Simulation summary

Y₂Ag₃Sn (Fmmm) by r²SCAN => free-carrier plasma frequency 3.18 eV, Fermi velocity vF (rms) 3.96 ×10⁵ m/s, product of electrical resistivity ρ and carrier mean free path λ 21.3 ×10⁻¹⁶ Ω m², plasma frequency along the direction where it is lowest 3.09 eV, largest intraband plasma frequency 3.26 eV, resistivity–mean free path product along the best axis 18.7 ×10⁻¹⁶ Ω m²
Ca₂Zn₃ (Cmcm) by r²SCAN => 400–700 nm absorption cross section per volume of a sphere in water in the small-particle limit 34 μm²/μm³, 700–1350 nm absorption cross section per volume of a sphere in water in the small-particle limit 4.0 μm²/μm³